First-principles data

We ran r2SCAN+rVV10 on anatase-phase TiO2 (epitaxial (100) film, 0% in-plane biaxial strain, I41/amd symmetry) (remark: not checked against measurements) and found that its energy cost of straining the stress-free cell is 0.0 meV per formula unit and its average in-plane stress (tensile positive) is 0.0 GPa.

We ran GGA-PBEsol on an anatase cell of 8 TiO2 units in which aluminum replaces 2 of the titanium atoms and 1 oxygen atom is missing (lowest arrangement found, (001) film at 0% biaxial strain, space group P-1) (remark: not checked against measurements; the anatase cell is partly reconstructed) and found that its energy cost of straining the stress-free cell is 0.0 meV per formula unit and its average in-plane stress (tensile positive) is 0.0 GPa.

We ran LDA on Ba-substituted perovskite SrTiO3 (4 Ba on Sr sites per 8 formula units) (one quasi-random cell, (001) film at -1% biaxial strain, space group P42mc) (remark: not checked against measurements; for one orientation of the dopants) and found that its energy cost of straining the stress-free cell is 8.4 meV per formula unit and its average in-plane stress (tensile positive) is -2.9 GPa.

We ran r2SCAN+rVV10 on perovskite CaTiO3 ((110) film at -2% biaxial strain, space group Pnma) (remark: not checked against measurements) and found that its energy cost of straining the stress-free cell is 32.4 meV per formula unit and its average in-plane stress (tensile positive) is -6.1 GPa.

We ran r2SCAN+rVV10 on perovskite-structured KNbO3 (epitaxial (001) film, 0% in-plane biaxial strain, R3m symmetry) (remark: not checked against measurements) and found that its energy cost of straining the stress-free cell is 0.1 meV per formula unit and its average in-plane stress (tensile positive) is 0.0 GPa.

When Ba-substituted perovskite SrTiO3 (1 Ba on Sr sites per 4 formula units) (Pm phase, (111) thin film with 0% in-plane biaxial strain) is calculated with LDA (remark: not checked against measurements; for one orientation of the dopants; its symmetry isn't settled), the energy cost of straining the stress-free cell is 0.0 meV per formula unit and the average in-plane stress (tensile positive) is 0.0 GPa.

When MgO (rock salt) ((001) thin film commensurately strained to NbN, film space group I4/mmm) is calculated with GGA-PBEsol (remark: not checked against measurements), the energy cost of straining the stress-free cell is 54.3 meV per formula unit, the average in-plane stress (tensile positive) is 10.4 GPa and the applied biaxial strain (positive for tension) is 4.06 %.

When perovskite SrTiO3 with 1 La for Sr and 1 Al for Ti in 4 formula units (lowest arrangement found, (001) film clamped to the lattice of SrMoO3, space group P1) is calculated with r2SCAN+rVV10 (remark: not checked against measurements; for one orientation of the dopants), the energy cost of straining the stress-free cell is 79.2 meV per formula unit, the average in-plane stress (tensile positive) is 7.3 GPa and the applied biaxial strain (positive for tension) is 2.48 %.